{"formula": "YCl3", "case": "sheet, +0.75% biaxial strain in its plane", "xc": "PBE", "remark": "doubtful", "electron effective mass m* [m_e]": 2.47}
{"formula": "Sn2HfZrO6", "sg": "P4/mmm", "xc": "vdW-DF-cx", "remark": "doubtful", "electron effective mass m* [m_e]": 0.25}
{"formula": "CaHBr", "case": "sheet", "xc": "PBEsol", "electron effective mass m* [m_e]": 0.55}
{"formula": "zinc orthotellurate", "sg": "R3", "xc": "PBEsol", "electron effective mass m* [m_e]": 0.22}
{"formula": "In2AlN3 (indium aluminum nitride)", "sg": "P-3m1", "case": "at 8 GPa", "xc": "r2SCAN", "electron effective mass m* [m_e]": 0.18}
{"formula": "Al3P3N8", "sg": "P-6", "xc": "LDA", "electron effective mass m* [m_e]": 0.49}
{"formula": "CsCNS", "sg": "Pnma", "case": "+0.5% biaxial strain in the (001) plane", "xc": "r2SCAN", "electron effective mass m* [m_e]": 0.86}
{"formula": "ordered Zr0.5Ti0.5O2", "sg": "P-4m2", "case": "at 6 GPa", "xc": "mBJ", "remark": "doubtful", "electron effective mass m* [m_e]": 1.82}
{"formula": "Zn2Ge2AsP3", "sg": "C2", "xc": "PBEsol", "electron effective mass m* [m_e]": 0.22}
{"formula": "WMo2S6 (tungsten molybdenum sulfide)", "case": "free-standing 2D crystal", "xc": "PBE", "electron effective mass m* [m_e]": 0.41}
{"formula": "Ge2N2O", "sg": "Cmc2_1", "case": "+0.5% biaxial strain in the (001) plane", "xc": "PBE", "electron effective mass m* [m_e]": 0.32}
{"formula": "ordered Cd0.5Zn0.5S", "sg": "P3m1", "case": "+3% biaxial strain in the (0001) plane", "xc": "PBE+U", "electron effective mass m* [m_e]": 0.16}
{"formula": "antimony(III) telluride", "sg": "Pnma", "case": "+2% biaxial strain in the (100) plane", "xc": "PBE+D3(BJ)", "remark": "doubtful", "electron effective mass m* [m_e]": 0.11}
{"formula": "TaNbV2O10", "sg": "Pm", "xc": "PBE", "electron effective mass m* [m_e]": 2.25}
{"formula": "ordered WS1.25Se0.75", "sg": "P3m1", "case": "-3% biaxial strain in the (0001) plane", "xc": "GLLB-SC", "electron effective mass m* [m_e]": 0.45}
{"formula": "Ba2ZrTiO6", "sg": "Fm-3m", "xc": "PBE", "electron effective mass m* [m_e]": 0.61}